Calculated properties

Task: estimate the LDA result for monoclinic cobalt nickel silicide (CoNi3Si2) (space group #11) (+2.4% biaxial strain in the (001) plane).
Answer: average DOS within approximately ±0.4 eV of the Fermi level 0.516 states/eV per atom, E(ε) − E(0) 12.94 meV/atom and ⟨σ∥⟩ (tension positive) 7.997 GPa

Q: What does PBE give for Co3NiSi8 (space group R-3m) (-2% biaxial strain in the (10-10) plane)?
A: The average DOS within approximately ±0.4 eV of the Fermi level is 0.269 states/eV per atom, the E(ε) − E(0) is 9.720 meV/atom and the ⟨σ∥⟩ (tension positive) is -6.186 GPa.

Task: estimate the PBEsol result for orthorhombic magnesium aluminum boride (MgAl3B8) (space group #47) (remark: doubtful).
Answer: average DOS within approximately ±0.4 eV of the Fermi level 0.105 states/eV per atom

Task: estimate the LDA result for cubic nickel tin selenide (NiSnSe) (space group #198).
Answer: average DOS within approximately ±0.4 eV of the Fermi level 0.379 states/eV per atom

Task: estimate the PBEsol result for monoclinic VW4Ge3Si7 (space group #8) (-3.6% biaxial strain in the (100) plane).
Answer: average DOS within approximately ±0.4 eV of the Fermi level 0.231 states/eV per atom, E(ε) − E(0) 64.08 meV/atom and ⟨σ∥⟩ (tension positive) -22.32 GPa

Task: estimate the PBE result for orthorhombic strontium nickel oxide (SrNiO2) (space group #63) (no spin) (remark: doubtful).
Answer: average DOS within approximately ±0.4 eV of the Fermi level 0.477 states/eV per atom

Q: What does LDA give for TiCoTe4 (space group P2/m)?
A: The average DOS within approximately ±0.4 eV of the Fermi level is 0.758 states/eV per atom.

Q: What does PBEsol give for orthorhombic TaCoAl2 intermetallic (space group #69) (-1.6% uniaxial strain along [010])?
A: The average DOS within approximately ±0.4 eV of the Fermi level is 0.943 states/eV per atom, the max. atomic spin moment ms is 0.933 μB, the E(ε) − E(0) is 2.760 meV/atom and the uniaxial tensile stress (negative in compression) is -3.961 GPa.

Task: estimate the LDA result for simple cubic Sb (started as R-3m).
Answer: average DOS within approximately ±0.4 eV of the Fermi level 0.491 states/eV per atom

Q: What does PBEsol give for cubic TaSTe (space group #216) (on the lattice of ReSTe) (remark: doubtful: the average over energy may be far from the value at the Fermi level itself, and can even change the other way)?
A: The average DOS within approximately ±0.4 eV of the Fermi level is 0.652 states/eV per atom.

Q: What does PBEsol give for monoclinic ordered Si0.5Sn0.5 (space group #8) (+3% biaxial strain in the (001) plane)?
A: The average DOS within approximately ±0.4 eV of the Fermi level is 0.426 states/eV per atom and the ⟨σ∥⟩ (tension positive) is 2.079 GPa.

Q: What does WC give for monoclinic tantalum niobium tungsten oxide (TaNbW2O8) (space group #6)?
A: The average DOS within approximately ±0.4 eV of the Fermi level is 0.392 states/eV per atom.

Q: What does r2SCAN give for orthorhombic sodium gold oxide (NaAuO) (space group #62) (at 8 GPa)?
A: The average DOS within approximately ±0.4 eV of the Fermi level is 0.142 states/eV per atom.

Q: What does PBEsol give for rhombohedral CsGa7 intermetallic (space group #166) (+2% uniaxial strain along [0001])?
A: The average DOS within approximately ±0.4 eV of the Fermi level is 0.214 states/eV per atom, the E(ε) − E(0) is 1.910 meV/atom and the uniaxial tensile stress (negative in compression) is 1.524 GPa.

Q: What does SCAN give for hexagonal tantalum niobium carbide (TaNb5C6) (space group #174) (on the lattice of TaNb5N6)?
A: The average DOS within approximately ±0.4 eV of the Fermi level is 0.537 states/eV per atom.

Task: estimate the PBEsol result for monoclinic CoCu3Al8 intermetallic (space group #5) (+1% biaxial strain in the (001) plane).
Answer: average DOS within approximately ±0.4 eV of the Fermi level 0.399 states/eV per atom, E(ε) − E(0) 1.253 meV/atom and ⟨σ∥⟩ (tension positive) 1.415 GPa

Q: What does WC give for trigonal Sb2GaAs3 (space group #156)?
A: The average DOS within approximately ±0.4 eV of the Fermi level is 0.297 states/eV per atom.

Q: What does PBE give for orthorhombic hafnium titanium vanadium oxide (HfTi2VO8) (space group #65) (+0.8% biaxial strain in the (010) plane) (remark: doubtful: the average over energy may be far from the value at the Fermi level itself, and can even change the other way)?
A: The average DOS within approximately ±0.4 eV of the Fermi level is 0.266 states/eV per atom and the spin polarization around the Fermi energy is 94.73 %.

Task: estimate the r2SCAN result for Ti4SiC (space group Imma).
Answer: average DOS within approximately ±0.4 eV of the Fermi level 0.733 states/eV per atom

Q: What does PBE give for HfZrTa2O8 (space group P-4m2) (on the lattice of HfZrTi2O8) (remark: doubtful)?
A: The average DOS within approximately ±0.4 eV of the Fermi level is 0.583 states/eV per atom.

Task: estimate the PBEsol result for orthorhombic NbMnIrNi intermetallic (space group #25) (-1% uniaxial strain along [100]).
Answer: average DOS within approximately ±0.4 eV of the Fermi level 0.958 states/eV per atom, max. atomic spin moment ms 2.570 μB, E(ε) − E(0) 1.322 meV/atom and uniaxial tensile stress (negative in compression) -2.800 GPa

Q: What does PBEsol give for rhombohedral LaIr3 intermetallic (space group #166) (+3% uniaxial strain along [1-100]) (remark: doubtful: the cells may differ in a second way, such as a distortion that only some of them made, so their differences needn't come from the stated change)?
A: The average DOS within approximately ±0.4 eV of the Fermi level is 0.899 states/eV per atom, the E(ε) − E(0) is 6.318 meV/atom and the uniaxial tensile stress (negative in compression) is 5.151 GPa.

Task: estimate the optB86b-vdW result for monoclinic Sn4SSe4Te3 (space group #6).
Answer: average DOS within approximately ±0.4 eV of the Fermi level 0.404 states/eV per atom

In experiments on FeCO3 (calcite type, R-3c), the ordered moment is 5 μB (for Fe, neutron diffraction).
Q: What does PBEsol give for siderite (FeCO3) (spins alternating (10-10) planes)?
A: The average DOS within approximately ±0.4 eV of the Fermi level is 0.723 states/eV per atom, the max. atomic spin moment ms is 3.334 μB and the energy difference E − E(FM start) is 20.93 meV per Fe atom.

Task: estimate the r2SCAN result for orthorhombic Cu6B2C3O3 (space group #25).
Answer: average DOS within approximately ±0.4 eV of the Fermi level 0.319 states/eV per atom

Q: What does r2SCAN give for tetragonal Fe9CoPd2 intermetallic (space group #123) (+1.5% biaxial strain in the (001) plane)?
A: The average DOS within approximately ±0.4 eV of the Fermi level is 0.596 states/eV per atom, the spin polarization around the Fermi energy is -57.01 % and the max. atomic spin moment ms is 3.031 μB.

Task: estimate the r²SCAN+D3(BJ) result for Ga3As2Sb (space group P2/m) (on the lattice of In3As2Sb).
Answer: average DOS within approximately ±0.4 eV of the Fermi level 0.448 states/eV per atom

Task: estimate the PBE result for hexagonal MgIr6Ga6 intermetallic (space group #191) (at 16 GPa).
Answer: average DOS within approximately ±0.4 eV of the Fermi level 0.578 states/eV per atom

Q: What does revPBE give for cubic yttrium boride (YB12) (space group #225) (on the lattice of ZrB12) (remark: doubtful)?
A: The average DOS within approximately ±0.4 eV of the Fermi level is 0.073 states/eV per atom.

Q: What does PW91 give for tetragonal LaMn4Zn8 intermetallic (space group #139)?
A: The average DOS within approximately ±0.4 eV of the Fermi level is 0.858 states/eV per atom, the spin polarization around the Fermi energy is -29.88 % and the max. atomic spin moment ms is 2.623 μB.

Q: What does PBEsol give for orthorhombic indium copper oxide (InCuO) (space group #67)?
A: The average DOS within approximately ±0.4 eV of the Fermi level is 0.146 states/eV per atom.

Q: What does PBEsol give for orthorhombic iron silicide (FeSi2) (space group #69)?
A: The average DOS within approximately ±0.4 eV of the Fermi level is 0.476 states/eV per atom and the max. atomic spin moment ms is 0.976 μB.